DFT results

| formula | space group | system | method | remark | result |
|---|---|---|---|---|---|
| InP (F-43m) with Ca on 6.25% of the In sites (1.2×10²¹ cm⁻³) | - | periodic array of neutral dopants, at the undoped r2SCAN+rVV10 lattice, no spin-orbit coupling | LAK on r2SCAN geometries | the same calculation in HSE06 missed its lab check | computed band-gap change ΔE$_g$ for jellium hole doping of the pure host to the same carrier concentration 0.018 eV; absorption-edge upshift ΔE (undoped host + jellium, same hole concentration p) 0.477 eV; hole effective mass from the plasma frequency (undoped host in jellium, same p) 0.581 m₀; ħω_p (unscreened, undoped host with jellium background, equal hole density) 1.71 eV |
| wurtzite zinc oxide | - | H interstitial paired with a Zn vacancy defect (H$_\text{i}$–Vac$_\text{Zn}$), net spin 2 μB at charge +1 and 1 μB at charge 0 | DD-r2SCAN | the carrier changes its orbital on the way; from an extrapolated curve; such barriers missed their lab check, and real ones can be far lower | classical electron-capture energy barrier from the crossing of the configuration-coordinate curves, initial charge +1 0.62 eV; hole capture barrier E$_b$ (classical, CCD, initial charge state q = 0) 0.00 eV |
| diamond-cubic Ge | Fd-3m | B on Ge's site next to S on Ge's site, at the measured lattice, charge 0, spin 1/2, about Cs symmetry | r2SCAN on HSE06 geometries | - | integrated spin density summed over all B sites 0.01 electrons; integrated spin density summed over all Ge sites 0.87 electrons; integrated spin density summed over all S sites 0.12 electrons |
| vitreous ZrO$_2$ | - | reaction Zr-O + HBr → Zr-Br + H-O of one molecule with one Zr-O bond, at one 1.94 Å bond picked for a low transition state, with the attacked Zr bonded to 6 O, and the leaving O to 2 Zr at an angle of 150° to the bond | PBE0-D3(BJ) on r2SCAN+rVV10 geometries | a learned potential made the glass | computed electronic gap of the cell at k = 0 before the gas molecule enters 6.01 eV |
| isolated Pd(ads) at step B (triangular microfacet) of Zn(0001) | - | - | r2SCAN+rVV10 | the adatom is metastable, as it's lower once it enters or rearranges the surface | closest Zn contact distance at the base of the step 2.46 Å; Bader atomic charge at the step foot -0.51 e; unsigned Hirshfeld atomic spin moment at the foot of the step 0.00 Bohr magnetons |
| amorphous phase of InGaZnO$_4$ (270 K/ps quench) | - | O atom (neighbours Ga at 1.87 Å (which has 4 O), Zn at 1.99 Å (5 O), Zn at 2.03 Å (4 O), In at 2.29 Å (5 O)), defect-free, quenched sample 8, rearranged to a lower form, 1 eV broadening, energy scale calibrated to ZnO's measured peak | r2SCAN with half a core hole | such values missed their lab check; a learned potential made the glass | O K-edge absorption onset at a cross section of 0.25 Mb 532.10 eV; O K-edge XAS intensity-weighted average energy (IWAE, 528–548 eV) 538.72 eV; 1st peak energy in O K-XANES (of 3 peaks) 536.1 eV; O K-edge absorption peak energy (2nd of 3 peaks) 537.7 eV; O K-edge XANES peak position (peak 3 of 3) 539.1 eV |
| antiparallel bilayer of Bi2SeTe2 in AbCaB CbAcB stacking | - | sites lettered from the bottom, anions in capitals | rev-vdW-DF2 | not checked against measurements | potential step (top vacuum minus bottom vacuum) 50.8 mV; rigid-layer shear mode frequency 11.2 1/cm; interlayer breathing mode frequency in the rigid-layer approximation 18.5 1/cm; change in average atomic-site electrostatic potential from the bottom layer to the top layer 50.1 mV |
| hexagonal gallium nitride | - | N vacancy defect paired with a Cd-on-Ga substitution (Vac$_\text{N}$–Cd$_\text{Ga}$), charge +1, spin 1/2, about Cs symmetry, nucleus: Ga with 4 N at 1.93 to 1.99 Å, 6.23 Å from the atom with the most spin, mean of 2 alike | r2SCAN on HSE06 geometries | this charge is never the stable one; rough, as it's sensitive to the k-mesh; the isotropic part lacks core polarization; in a test radical the isotropic part was over 25% off the all-electron value | isotropic hyperfine parameter a(⁶⁹Ga) 24.8 MHz; ⁶⁹Ga anisotropic hyperfine parameter b (A∥ = a + 2b) 1.60 MHz |
| alpha-Al2O3 | R-3c | Pd on Al's site, charge 0, spin 1/2, about C1 symmetry, nucleus: O with 4 Al at 1.83 to 2.01 Å, 4.24 Å from the atom with the most spin | PBEsol on HSE06 geometries | - | isotropic hyperfine interaction with the oxygen-17 nucleus -5.67 MHz; electron–nuclear dipolar coupling constant T for ¹⁷O (A∥ = A$_{iso}$ + 2T) -1.60 MHz; ¹⁷O NQCC 2.03 MHz; spin-up minus spin-down electron count in the atom's Voronoi cell 0.009 electrons |
| the reaction SiI2* → SiI* + I* on Si-terminated hexagonal MoSi2(10-11) | - | - | harmonic transition-state theory on RPBE//rev-vdW-DF2 | - | log10 γ at 300 °C, γ = reaction probability per gas-surface collision 0.0 |
| amorphous-phase Ga$_2$O$_3$ | - | O atom (neighbours Ga at 1.81 Å (which has 4 O), Ga at 1.86 Å (5 O), Ga at 2.15 Å (5 O)), defect-free, quenched sample 6 | r2SCAN | not checked against measurements; a learned potential made the glass | initial-state O 1s core-level binding energy shift relative to the O average in the defect-free film -0.55 eV |
| hydroxylated TiO$_2$ (anatase) (001), 4.7 terminal OH/nm^2 | - | reaction O-TiBr3* + H2O → O-TiBr2(OH)* + HBr (co-reactant's ligand exchange; following O-H* + TiBr4 → O-TiBr3* + HBr; the grafted Ti is bonded to one O and one OH of the surface), 1.28 nm² cell | ωB97M-V//r2SCAN+rVV10 | not checked against measurements | E$_{ads}$ of the unreacted molecule (negative = bound) -0.90 eV; energy change on going from the separated reactants to the separated products 0.03 eV; reaction energy for the lowest-energy site found, between separated reactants and separated products -0.24 eV; product-complex energy relative to the separated reactants (products adsorbed, not yet desorbed) -0.33 eV; product desorption energy 0.36 eV |